At the LDA level, TiSn2SSe5 (P3m1) shows a C44 of 11.68 GPa and a Poisson's ratio (Hill) of 0.263.

At the PET-MAD-S 1.6 (machine-learned potential) level, ScInN₂ (R-3m, no. 166) shows a C44 of 89.90 GPa, a Poisson's ratio (Hill) of 0.253, a longitudinal wave velocity of the polycrystalline aggregate of 7.267 km s⁻¹, a transverse wave speed cT in a polycrystalline solid of 4.176 km s⁻¹ and a Debye temperature ΘD from the average sound velocity of 604.8 K.

According to MACE-MPA-0 (machine-learned potential), wurtzite HgTe (P63mc) (started as Cmc21) has a C44 of 11.32 GPa, an E − EWZ of 0.00 meV atom⁻¹, a Poisson's ratio (Hill) of 0.333, a longitudinal wave velocity of the polycrystalline aggregate of 2.678 km s⁻¹, a transverse wave speed cT in a polycrystalline solid of 1.340 km s⁻¹ and a Debye temperature ΘD from the average sound velocity of 134.2 K. When HgTe (F-43m) is measured, the Poisson's ratio is 0.35 (290 K, Hill average from single-crystal stiffnesses), the longitudinal speed of sound is 2.76 km/s (298 K) and the Debye temperature is 142.8 K (from elastic constants, limit T to 0 K).

At the MACE-MPA-0 (machine-learned potential) level, MgCd2Zn3O6 (P3m1) shows a C44 of 22.93 GPa, a Poisson's ratio (Hill) of 0.376, a longitudinal wave velocity of the polycrystalline aggregate of 5.161 km s⁻¹, a transverse wave speed cT in a polycrystalline solid of 2.303 km s⁻¹ and a Debye temperature ΘD from the average sound velocity of 322.6 K.